Simulation summary

formula, symmetry, system, functional, remark, result
Rb2InBiI6, "R-3, #148", constrained to the Cs2InBiI6 lattice, DFT-HSE06, -, calculated VBM–CBM gap 1.56 eV
NbZrCN, "R3m, #160", -, DFT-PBEsol, -, formation energy -1.21 eV atom⁻¹
cobalt diantimonide (CoSb2), "I4/mcm, #140", -, DFT-PBEsol, without LO-TO splitting, ω_max(Γ) 168 cm⁻¹
LiTlBr2, "Cmcm, #63", -, DFT (LDA), without LO-TO splitting, ω_max(Γ) 375 cm⁻¹